Calculated properties

amorphous In-Ga-Zn-O (In:Ga:Zn = 5:1:3), O atom (bonded to 3 In and 1 Zn; 3.25 Å from the defect) at an O vacancy holding one H (charge +1; as H on metal; the missing O was bonded to 3 In and 1 Zn; nearest metals In at 1.9 Å, In at 2.5 Å, In at 2.5 Å, Zn at 2.6 Å and In at 3.3 Å); HSE06 on r2SCAN geometries (remark: such values missed their lab check; a learned potential made the glass; includes a lasting rearrangement of the glass; the sign means little, as η is near 1); quadrupole coupling C_Q of ¹⁷O -2.01 MHz
amorphous In-Ga-Zn oxide (In:Ga:Zn = 1:3:2), O atom (bonded to 1 In, 1 Ga and 1 Zn; 3.49 Å from the defect) at interstitial H (charge -1; as a hydroxyl; nearest metals Ga at 2.4 Å, Zn at 2.5 Å, Zn at 2.5 Å, Zn at 2.7 Å and Ga at 2.7 Å); LAK on r2SCAN geometries (remark: such values missed their lab check; a learned potential made the glass; metals trap two of the electrons, and in HSE06 such forms are almost never as stable as charge +1; includes a lasting rearrangement of the glass); quadrupole coupling C_Q of ¹⁷O 2.63 MHz